DFT results

| Formula | System | Functional | Remark | Energy of the transition state less that on the clean surface, both relative to the gas [eV] |
|---|---|---|---|---|
| elementary reaction Mo(C6H6)2(ads) → Mo(cyclo[CCHCHCHCHCH])(C6H6)(ads) + H(ads) on Mo(321) bearing 1.2 pre-adsorbed C6H6 per nm² | A = 1.67 nm² | r2SCAN+rVV10//rev-vdW-DF2 | the same calculation in rev-vdW-DF2 missed its lab check on clean surfaces' barriers; the clean surface was searched harder than the layer; DFT didn't follow the whole path | 0.83 |